DFT results

| compound | case | method | remark | result |
|---|---|---|---|---|
| RhCp adsorbed on Rh(111) precovered with 7.9 CO per nm² | simulation cell of 1.01 nm² in the surface plane | r2SCAN+rVV10//rev-vdW-DF2 | the same calculation in rev-vdW-DF2 missed its lab check on clean surfaces; the slab's lower magnetic state isn't used | E_form (ref. Rh(s), CH4(g), H2(g)) 5.24 eV; change in adsorption energy relative to the clean surface (positive = weaker binding) -0.38 eV |
| interstitial oxygen in amorphous InGaZnO4 quenched at 270 K/ps | at a site where it rests at charge 0 as a peroxide ion, with O bonded to Zn at 2.00 Å, In at 2.09 Å, and O bonded to In at 2.12 Å, Zn at 2.27 Å, Zn at 2.32 Å, Fermi level at the conduction band minimum, against ½O2 | DD-PBE0 | a learned potential made the glass; not checked against measurements, and a related check on crystals missed; one site in one model | energy of formation for charge state 0 0.79 eV |
| F interstitial in amorphous In-Zn-O (In:Zn = 5:1) | fluoride site in the -1 state, F–cation distances 2.17 Å (In), 2.27 Å (Zn), 2.35 Å (Zn), EF at the CB edge, vs. ½F2 | r2SCAN | a learned potential made the glass; not checked against measurements; one site in one model | energy of formation for charge state -1 -2.47 eV |
| H_i at the a-SiO2/a-InGaZnO4 interface (model no. 2) | depth of 0.4 Å in amorphous SiO2 from interface 2, 1 O neighbor(s) in charge state +1, 1 Zn neighbor(s) in charge state -1, EF = E_VBM of a-InGaZnO4, referenced to molecular H2 | r2SCAN | one site in one model; its depth differs with its charge; not checked against measurements | formation energy for a defect charge of +1 -2.39 eV; formation energy for a defect charge of -1 2.45 eV |